Computed values

- L21 InPd2Zr: r2SCAN density of states within about 0.2 eV of the Fermi energy 0.638 states/eV per atom, average electron speed at the Fermi level 4.343 10⁵ m/s, G_VRH 37.91 GPa, Hill-averaged Young's modulus 105.0 GPa, elastic stiffness coefficient c11 176.3 GPa, elastic stiffness coefficient c12 140.8 GPa
- GdO2 (space group Fm-3m): SevenNet-l3i5 (machine-learned potential) total-energy difference E − E_C2/m 193.5 meV/atom
- VCuTe2 (space group P21/m), spins 90° spiral: PBEsol calculated energy band gap 0.00 eV
- VSn2Se5S (space group Cm): r2SCAN+D3(BJ) volume per atom 24.1 A^3/atom
- Ga5AlN2P4 (space group P3m1): PBEsol enthalpy of formation -0.29 eV/atom
- ThSi2-type BaGe2: rMS-RPBEl density of states within about 0.2 eV of the Fermi energy 0.393 states/eV per atom
- MnPd11 (space group Immm), no spin: LDA density of states within about 0.4 eV of the Fermi energy 1.722 states/eV per atom
- CH4N2S (space group P21/c): SCAN0 calculated smallest direct gap 6.512 eV